Crystal, Case, Method, Remark, Thermodynamic threshold energy at 0 K [eV]
the gas-phase ion-pair formation e⁻ + Ni(vtms)(CO)2 → Ni(CO)2⁻ + SiMe3(vinyl)⁺ + e⁻, vtms: vinyltrimethylsilane, ωB97M-V//ωB97X-D3(BJ), not checked against measurements; the double hybrid and the other functionals disagree, 10.10
gas-phase dissociative ionization e⁻ + CrCp → Cr + Cp⁺ + 2 e⁻, -, ωB97M-V//ωB97X-D3(BJ), not checked against measurements, 10.82
gas-phase dissociative ionization e⁻ + MoO(NMe2) → Mo(NMe2)⁺ + O + 2 e⁻, -, r2SCAN-D4//ωB97X-D3(BJ), not checked against measurements, 12.84
gas-phase dissociative electron attachment e⁻ + SnMe3(CH2Ph) → SnMe3 + CH2Ph⁻, -, B2GP-PLYP-D3(BJ)//ωB97X-D3(BJ), not checked against measurements, 1.72
the gas-phase dissociative electron attachment e⁻ + Zr(SiH3)Cl3 → ZrCl3⁻ + SiH3, -, ωB97M-V//ωB97X-D3(BJ), not checked against measurements; a ground state's spin is unsure, 0.92
gas-phase negative ion formation via e⁻ + HfHF₃ → HfHF₂⁻ + F, -, CCSD(T)//ωB97X-D3(BJ), not checked against measurements, 6.15
the gas-phase dissociative ionization e⁻ + IrCl2(NH2) → IrCl(NH2)⁺ + Cl + 2 e⁻, -, PBE0-D3(BJ)//ωB97X-D3(BJ), not checked against measurements, 11.90
gas-phase reaction e + WCl₅(AsH₃) → WCl₄(AsH₃) + Cl⁺ + 2e, -, r2SCAN-D4//ωB97X-D3(BJ), not checked against measurements, 15.85
reaction GaHBr₂(g) + e⁻ → GaHBr⁺(g) + Br⁻(g) + e⁻, -, CCSD(T)//ωB97X-D3(BJ), not checked against measurements, 7.86
"dissociative electron ionisation of isolated Ge(NH₂)₃ (products: Ge(NH₂)₂, NH₂⁺, 2 e⁻)", -, PBE0-D3(BJ)//ωB97X-D3(BJ), not checked against measurements, 12.59
gas-phase dissociative ionization e⁻ + V(NMe2) → V⁺ + NMe2 + 2 e⁻, -, ωB97M-V//ωB97X-D3(BJ), "not checked against measurements; unsure, as CCSD(T) disagrees", 9.41
gas-phase dissociative ionization e⁻ + ZnMe(OiPr) → Zn(OiPr) + CH3⁺ + 2 e⁻, -, ωB97M-V//ωB97X-D3(BJ), not checked against measurements, 12.98
gas-phase dissociative ionization e⁻ + InMe2(tBu) → InMe(tBu)⁺ + CH3 + 2 e⁻, -, PBE0-D3(BJ)//ωB97X-D3(BJ), not checked against measurements, 8.16
gas-phase dissociative electron attachment e⁻ + Zn(NHMe)2 → Zn(NHMe)⁻ + NHMe, -, PBE0-D3(BJ)//ωB97X-D3(BJ), not checked against measurements, 1.92
dissociative electron attachment to gas-phase CFBr yielding F⁻ and CBr, -, B2GP-PLYP-D3(BJ)//ωB97X-D3(BJ), not checked against measurements, 1.53
dissociative electron attachment to gas-phase Rh(O₂CH)₃ forming O₂CH⁻ and Rh(O₂CH)₂, -, ωB97M-V//ωB97X-D3(BJ), not checked against measurements, -0.55
dissociative electron attachment to gas-phase CHFI yielding F⁻ and CHI, -, CCSD(T)//ωB97X-D3(BJ), not checked against measurements; a ground state's spin is unsure; spin-contaminated, 1.41
gas-phase dissociative electron attachment e⁻ + CoCp → Co + Cp⁻, -, B2GP-PLYP-D3(BJ)//ωB97X-D3(BJ), not checked against measurements, 1.15
"dissociative electron ionisation of an isolated GaBrI molecule into GaI⁺, atomic bromine and 2 outgoing electrons", -, ωB97M-V//ωB97X-D3(BJ), not checked against measurements, 10.63
gas-phase ion-pair formation e⁻ + BBr3(py) → BBr3⁻ + pyridine⁺ + e⁻, py: pyridine, ωB97M-V//ωB97X-D3(BJ), not checked against measurements, 9.58
reaction GaCl(OH)₂(g) + e⁻ → GaCl(OH)⁻(g) + OH(g), -, PBE0-D3(BJ)//ωB97X-D3(BJ), not checked against measurements, 1.55
gas-phase dissociative electron attachment e⁻ + dmbd → CH3C(CH2)CCH2⁻ + CH3, "parent molecule: 2,3-dimethyl-1,3-butadiene", PBE0-D3(BJ)//ωB97X-D3(BJ), not checked against measurements, 3.10
ZrF(OH)⁺ + OH + 2e⁻ channel in electron ionization of gas-phase ZrF(OH)₂, -, ωB97M-V//ωB97X-D3(BJ), not checked against measurements, 12.33
gas-phase dissociative attachment (e + (CF₃)₂C=CH₂ → F + CF₃C(CF₂)CH₂⁻), parent molecule: hexafluoroisobutene, PBE0-D3(BJ)//ωB97X-D3(BJ), not checked against measurements, 3.60